Calculated properties

* (101) surface of α-cristobalite SiO2 with 4.9 Q³ silanols/nm², gain peak (mostly the antisymmetric Si-O stretch of O bonded to two Si) in the infrared difference spectrum (after less before, reacting groups only, field normal to the surface, 20 cm-1 line width) of the step O-SiMe3* + SiH(NMe2)3 → O-SiH(NMe2)2* + SiMe3(NMe2) (earlier: SiMe3(NMe2) binds at O-H and loses NMe2 as HNMe2), supercell cross-section 1.6 nm²: r2SCAN+rVV10 (remark: such values missed their lab check in r2SCAN+rVV10; the product may have lower forms) harmonic normal-mode frequency 1111 cm⁻¹